Cd$_3$SnTe$_4$ (P4/mmm, #123) by PBE => DOS near E$_F$ (about ±0.2 eV) 0.286 states/eV per atom, Hill-averaged shear modulus G$_H$ 21.18 GPa, aggregate Young's modulus Y (VRH) 54.93 GPa, c$_{11}$ 69.58 GPa, c$_{12}$ 38.41 GPa, c$_{13}$ 24.54 GPa
MgZrO3 (Amm2) by SevenNet-l3i5 (machine-learned potential) => average volume per atom 14.8 Å3/atom